Simulation summary

At the DFT-r2SCAN level, tetragonal ThAu2Ge2 in P4/nmm, #129 (using the ThPt2Ge2 cell parameters) shows a mean NN distance of 2.634 angstrom and an Au-site bond distance averaged over the first neighbor shell of 2.522 angstrom.